orthorhombic In4Ga2PNAs4 (space group C222) | revPBE+D3(BJ) (remark: doubtful: it includes the strain energy of another functional's geometry) | ΔE_mix vs. I-4m2 In2GaPAs2 and I-4m2 In2GaNAs2 -7.504 meV per atom